DFT results

* HfNbTaTiC$_{4}$ (P$\bar{1}$): HSE06 (remark: doubtful: it includes the strain energy of another functional's geometry) enthalpy of formation -0.91 eV atom⁻¹
* Ti$_{4}$Co$_{3}$Ni (Amm2): PBEsol enthalpy of formation -0.41 eV atom⁻¹
* BaSrZrMnO$_{6}$ (F$\bar{4}$3m): r2SCAN (remark: not the ground state) enthalpy of formation -3.10 eV atom⁻¹
* W$_{7}$Cr$_{6}$ (R$\bar{3}$m): PBEsol enthalpy of formation 0.10 eV atom⁻¹